crystal	case	functional	remark	log10 of the attempt frequency for reaction from the adsorbed state in s⁻¹ at 400 °C	base-10 logarithm of the unimolecular rate constant from the adsorbed state in s⁻¹ at 400 °C
amorphous SiO2 with 4.1 OH per 100 Å² of surface	reaction [C2H3O2]* + WF6 → F* + [C2H3O2]WF5 at a full inhibitor layer of acetic acid (bound by AcOH + OH* → C2H3O2* + H2O; 3.4 per nm²), less one molecule per cell,, 1.45 nm² slab cell, gas phase at 10 Pa	transition-state theory on r²SCAN+rVV10	not checked against measurements; an unconfirmed saddle; one patch of a glass that a learned potential made; the slab has a lower form; with estimated vibrations	9.6	5.3